Task: estimate the rev-vdW-DF2 result for a neutral Nb vacancy in NbPtGe (space group P-6m2) (36-atom cell).
Answer: DOS near EF (about ±0.4 eV) 0.584 states/eV per atom

Q: What does rev-vdW-DF2 give for rhombohedral MgIrZn₂O₆ (space group R3)?
A: The DOS near EF (about ±0.4 eV) is 0.544 states/eV per atom.

Task: estimate the LDA result for Bi substituting for Al in NiAs-type AlAs (6.25% Bi).
Answer: DOS near EF (about ±0.4 eV) 0.259 states/eV per atom

Task: estimate the HSE06 result for neutral Bᵢ in triclinic Ag₄Al₃ (space group P1) (28-atom cell).
Answer: DOS near EF (about ±0.4 eV) 0.242 states/eV per atom

Task: estimate the mBEEF result for monoclinic ordered Sn₀.₅Ge₀.₅ (space group Cm).
Answer: DOS near EF (about ±0.4 eV) 0.081 states/eV per atom

Q: What does PBEsol give for rhombohedral MgY₄AuZn₂ (space group R-3m)?
A: The DOS near EF (about ±0.4 eV) is 0.837 states/eV per atom.

Task: estimate the r²SCAN+SOC result for trigonal TiMo₃Si₂C₆ (space group P3m1).
Answer: DOS near EF (about ±0.4 eV) 0.413 states/eV per atom

Q: What does optPBE-vdW give for W3MoC4 (space group P-6m2)?
A: The DOS near EF (about ±0.4 eV) is 0.184 states/eV per atom.